Simulation summary

## cubic BAs(110) slab (space group F-43m, no. 216), d_slab = 20.4 Å
DFT (PBE) results
ionization potential: 5.06 eV

## GaGeTe (space group R-3m), sheet, 1 layer
hybrid DFT (HSE06) results
ionization potential: 5.35 eV